Calculations on the etch step (*Si)(*SiH)2SiF + HF(g) + H2O(g) → (*Si)(*SiH)SiF2 + *SiH2 + H2O(g) (HF breaking the Si-Si chain bond, with H2O as the proton's relay) on Si(110) surface with each topmost Si atom bonded to one H atom (1.25 nm² cell) with HSE06-D3(BJ)//r2SCAN+rVV10 (remark: r2SCAN+rVV10 missed its lab check on barriers; a lower path may exist) yield an activation energy from the adsorbed state of 2.07 eV, an E(TS) − E(separated reactants) of 1.30 eV and a backward barrier from the surface-bound products of 1.73 eV.

With LC-ωPBE-D3(BJ)/SMD//B3LYP-D4 with no outer waters, we obtain for the aqueous conversion of [Ce(C6H4NO2)(H2O)7]²⁺ (capped square antiprismatic, doublet, ligand bound by 1 carboxyl O and 1 ring N) to [Ce(C6H4NO2)(H2O)8]²⁺ (capped square antiprismatic, doublet, ligand bound by 1 carboxyl O) (balanced by liquid water; ligand, in any protonation state: picolinate) (remark: not checked against measurements) a standard ΔG at 25 °C of 17.2 kJ mol⁻¹.

Calculations on Pt_Ce in ceria (ceric oxide) with HSE06 hybrid DFT (remark: a further charge may be stable) yield an upper limit of the stable charge-state range of 6 e and a lower limit of the stable charge states of -2 e.

With B2GP-PLYP-D3(BJ)//ωB97X-D3(BJ), we obtain for the gas-phase dissociative electron attachment e⁻ + MnCp(CO)(N2) → MnCp(CO)⁻ + N2 (remark: not checked against measurements; a ground state's spin is unsure; spin-contaminated) a 0 K thermochemical threshold energy of -0.04 eV.

With G0W0@ωB97X-D3(BJ)//ωB97X-D3(BJ), we obtain for gaseous CoCl2(NH2) (name: amidodichlorocobalt) (remark: not checked against measurements) an ionisation energy of occupied level 1, counted from the highest, degenerate levels grouped of 10.9 eV, an ionisation energy of occupied level 2, counted from the highest, degenerate levels grouped of 11.2 eV, an ionisation energy of occupied level 3, counted from the highest, degenerate levels grouped of 11.2 eV, an ionisation energy of occupied level 4, counted from the highest, degenerate levels grouped of 11.3 eV, an ionisation energy of occupied level 5, counted from the highest, degenerate levels grouped of 11.4 eV and an ionisation energy of occupied level 6, counted from the highest, degenerate levels grouped of 11.4 eV.

Calculations on CH3NCH2* → CH3NCH* + H* on Ni(111) with RPBE//rev-vdW-DF2 (remark: not checked against measurements) yield a reaction energy for separately adsorbed reactants and products of -0.37 eV.

Calculations on an O atom (bonded to 1 W at 1.81 Å, 1 Ga at 1.91 Å and 1 In at 2.34 Å; bonded to the added W; 6.3 Å into the amorphous InGaZnO4 from the other interface) at W on Ga's site with added H (charge +4; 6.8 Å into the amorphous InGaZnO4 from the interface) in a stack of amorphous SiO2 on amorphous InGaZnO4 with r2SCAN ΔSCF on HSE06 geometries (remark: atoms' shifts narrowly missed their lab check; one small model of the interface; includes a wider rearrangement of the stack; an unsure alignment) yield an O 1s core-electron binding energy shift (ΔCEBE), zeroed at the interior average of the amorphous InGaZnO4 film without the defect of 2.11 eV.

With r2SCAN+rVV10, we obtain for the band of the up-and-down vibration of H bonded to three Mo (mixed with the in-plane vibration of H bonded to three Mo; the higher in wavenumber of 2 such; one mode per cell) at the reacting site before the step SiH2* → SiH* + H* (earlier: SiH4 dissociates at its bond to H, then the fragment gives H to the face) on adsorbate-free Mo(110) (1.1 nm² cell) (remark: not checked against measurements) an infrared band strength per cell for out-of-plane polarisation of 0.2 km/mol.

Calculations on a shorted MIM structure with TiN(001) plates and a (001)-oriented P4mm PbZr0.5Ti0.5O3 insulator (16 cation planes thick, ending in (Zr,Ti)O2 below and PbO above, ordered alloy, rock-salt TiN strained to fit the film, abrupt single-domain model, polarized toward the top interface, at the interface that the polarization points away from) with r2SCAN+rVV10 (remark: not checked against measurements; the electrode is strained by up to 5.5%) yield an interplanar distance from the film's interfacial cation layer to the nearest electrode plane of 2.45 Å, a vertical buckling in the electrode's terminating layer at the interface of 0.22 Å, a net charge of the nearer electrode half by Bader partitioning, normalised to interface area of 3.06 e/nm², an average net charge on the film's outermost oxygen atoms from Bader analysis of -1.28 e and a largest outward offset of the film's O from its terminal cation layer of 0.40 Å.

Calculations on O2 adsorbed on amorphous Si3N4 with 4.3 F and 4.3 NH per nm² (coverage 0.86 per nm², reacted: split into O (on N) and O (on Si), 1 O-O bond opened) with rev-vdW-DF2//r2SCAN+rVV10 (remark: not checked against measurements; one small patch, and a learned potential made the glass; the surface is metastable, as it has a lower form; other products may be lower) yield a reaction energy for chemisorption from the gas, with reaction at the surface (negative = exothermic) of -0.42 eV.

With r2SCAN+rVV10, we obtain for polar orthorhombic HfO2 (space group 29) with cation-site Y at 6.25% and compensating O vacancies on 1.56% of the O sublattice ((111) film at -2% biaxial strain, one quasi-random Hf30Y2O63 cell, uniform polarization reversal with oxygen crossing the cation planes, through Pbcm) a volume per cation at the transition state of 32.21 Å³ and a computed bandgap energy (at the transition state) of 3.74 eV.

Calculations on gaseous Mo(CO)6 (name: hexacarbonylmolybdenum) with B2GP-PLYP-D3(BJ)//ωB97X-D3(BJ) (remark: this method's mean absolute error is over its lab check's limit) yield an EA (adiabatic) of 0.37 eV.

With HSE06 hybrid DFT, we obtain for the fluorine–oxygen-vacancy complex in the vicinity of the Si(001)–HfO2 interface (1.1 Å into the amorphous HfO2 from interface 1, the upper (001) face of Si against HfO2) (remark: one site in one model; includes a wider rearrangement of the stack; not checked against measurements) an Eb(F) at constant q = 0 (vs. free F atom, Eb > 0 means bound) of 4.20 eV and an Eb vs. free F atom (EF = EC of Si, positive if bound) of 5.06 eV.

Calculations on Se on Si's site with added H near the interface of SiO2 on Si(001) (3.7 Å into the Si from interface 1) with r2SCAN meta-GGA (remark: one site in one model; this method missed its lab check) yield a Si–H separation at charge state +1 of 1.477 Å, a harmonic Si–H stretching wavenumber in charge state +1 of 2226 cm⁻¹, an anharmonically corrected Si-H stretching frequency, q = +1 of 2150 cm⁻¹, a harmonic Si-D bond-stretching wavenumber, charge state q = +1 of 1602 cm⁻¹ and an anharmonic fundamental Si–²H stretch wavenumber, charge state +1 of 1562 cm⁻¹.

With rev-vdW-DF2, we obtain for an ordered monolayer of the sulfonic acid C8H18O3S (R-SO3H → RSO3* + ½ H2, R = octyl) on bare Ta(110) substrate (4.35 molecules per nm², 1 per cell) (remark: this kind of calculation missed its lab check) a monolayer thickness (top atom of the uncoated surface to top atom of the molecules, excluding H) of 11.4 Å.

Calculations on an O atom (bonded to 3 In; to 4 In without the defect; 1.91 Å from the defect) at interstitial H (charge -1; as a hydroxyl; nearest metals In at 2.4 Å, Ga at 2.5 Å, In at 2.8 Å, In at 2.8 Å and In at 3.2 Å) in amorphous In-Ga-Zn oxide (In:Ga:Zn = 2:1:1) with r2SCAN meta-GGA (remark: such values missed their lab check; a learned potential made the glass; it may ionize in a larger cell; metals trap two of the electrons, and in HSE06 such forms are almost never as stable as charge +1; includes a lasting rearrangement of the glass) yield an oxygen-17 quadrupolar coupling C_Q of 2.18 MHz and a quadrupolar asymmetry of 0.16.